First-principles data

With DFT (PBEsol), we obtain for rhombohedral In2CoNiBi2 intermetallic (R3m) an electronic density of states near the Fermi level (within about 0.2 eV) of 0.498 states/eV per atom.